{"compound": "LiAc₂FeO₆", "space_group": "Fm-3m, #225", "system": "neutral antisite iron on the lithium sublattice, 40-atom cell", "method": "HISS", "remark": "not the ground state", "calculated max. energy gap near E_F [eV]": 0.748, "calculated gap between the highest occupied and lowest unoccupied levels [eV]": 0.000, "net spin magnetic moment per cell [μ_B]": 19, "maximum site-projected spin moment [μ_B]": 3.864}
{"compound": "Li₄NbFe₃O₁₂", "space_group": "P2, #3", "system": "neutral missing iron atom (site 2 of 3), 40-atom cell", "method": "DFT-r2SCAN", "remark": "not the ground state", "average outward displacement of the defect's nearest neighbors [Å]": 0.221, "maximum host-atom displacement [Å]": 0.428}
{"compound": "CaMnSb₂", "space_group": "P4/nmm, #129", "method": "TM", "remark": "not the ground state", "magnetization M [μ_B/atom]": 0.85}
{"compound": "Ti4CuAl", "space_group": "P4/mmm", "system": "neutral Cu vacancy, 24-atom cell", "method": "DFT-PBEsol", "remark": "doubtful: the average over energy may be far from the value at the Fermi level itself, and can even change the other way", "DOS near E_F (about ±0.4 eV) [states/eV per atom]": 0.981}